With WC, we obtain for antiperovskite Cr3PtN (ISPIN = 1) a theoretical band gap of 0.0 eV.